DFT results

Task: estimate the r²SCAN+rVV10 result for trigonal Sb2S (#164).
Answer: states at Fermi level with spin-orbit coupling 0.03 per eV per atom

Q: What does r²SCAN+rVV10 give for the (010) surface of InGa2Cl7 (Pna21) (ending in Cl over half a plane of Cl and Cl)?
A: The outer atoms move out from slab middle (Cl) is -0.04 Å.

Q: What does r²SCAN+rVV10 give for a (11-20) slab of WZ InP (terminated by InP over InP, from the bulk band edges)?
A: The ionization potential is 5.30 eV.
Measurements on InP (F-43m) find an ionisation energy of 5.7 eV (sum of gap and electron affinity).

Task: estimate the r²SCAN result for a (100) slab of β-TaON (terminated by O over Ta).
Answer: outer atoms move out from slab middle (O) -0.05 Å

Task: estimate the RPA+ on HSE06's orbitals result for interstitial Zr diffusion in Ga2O3 (β-phase, charge state +4) (remark: In r2SCAN a form with the displaced host atom further from the guest, or the host further rearranged, lies up to 0.2 eV below the lowest compact form; r2SCAN's value in the smaller cell, where this and the later corrections are taken, differs from the larger cell's by 0.21 eV; this method missed its lab check).
Answer: migration barrier (along [0 1 0]) 1.43 eV

Task: estimate the r²SCAN+rVV10 result for the (001) surface of SnS (Cmcm) (ending in half a plane of SnS over SnS).
Answer: outer atoms move out from slab middle (S) 0.03 Å and outer atoms move out from slab middle (Sn) -0.27 Å

Q: What does r²SCAN+U give for a (01-12) slab of mcconnellite (CuCrO2) (terminated by O over CuCr)?
A: The outer atoms move out from slab middle (O) is -0.09 Å.

Task: estimate the r²SCAN with HSE06 band edges result for Ni on Al's site in Al5C3N (P63/mmc) (site 4f at 1/3 2/3 0.05, in the growth that favours it most).
Answer: formation energy with Fermi level at valence band top (charge +1) 3.05 eV, formation energy with Fermi level at valence band top (charge 0) 3.46 eV, formation energy with Fermi level at valence band top (charge -1) 4.26 eV, formation energy with Fermi level at valence band top (charge -2) 5.81 eV and formation energy with Fermi level at valence band top (charge -3) 7.96 eV

Q: What does r²SCAN give for a (011) slab of orthorhombic SrAl2S4 (#66) (terminated by 2 S over Al)?
A: The calculated gap at face is 4.18 eV.

Q: What does r²SCAN+U give for V_Mn^× in monoclinic BaMn2O(PO4)2 (#5) (Mn-rich chemical potentials)?
A: The formation energy is 7.38 eV.

Q: What does r²SCAN+rVV10 with HSE06 band edges give for V_Zn in rhombohedral CdZnSe2 (#160) (at the defect's most favorable μ limit)?
A: The formation energy with Fermi level at valence band top (charge +2) is 1.91 eV, the formation energy with Fermi level at valence band top (charge -1) is 2.24 eV and the formation energy with Fermi level at valence band top (charge -2) is 2.99 eV.

Q: What does HSE06 give for a (0001) slab of rhombohedral Cs2NaAl3F12 (#166) (terminated by a half layer of Na over Cs, from the bulk band edges)?
A: The ionization potential is 8.20 eV.